Na2 O1 Sb2 Ti2 (space group I4/mmm) by hybrid DFT (HSE06) → ΔHf -1.20 eV per atom